At the HISS level, hafnium-site arsenic (AsHf) in monoclinic hafnia (spin magnetic moments of 1 and 0 μB in charge states -4 and -5, respectively) (remark: it has rearranged away from the named sites; one charge is never the lowest (negative U); an unsure charge correction) shows a generalized coordinate change ΔQ, charge states -4/-5 of 3.84 amu^½ Å and a largest single-atom relaxation between charge states -4 and -5 of 0.22 Å.